First-principles data

1. amorphous InGaZnO4 (cooled at 3 K/ps), O atom (bonded to 1 In and 3 Zn at 1.97 to 2.12 Å), defect-free, quenched sample 1: LAK on r2SCAN geometries (remark: such values missed their lab check; a learned potential made the glass) ¹⁷O quadrupolar coupling constant C_Q 2.48 MHz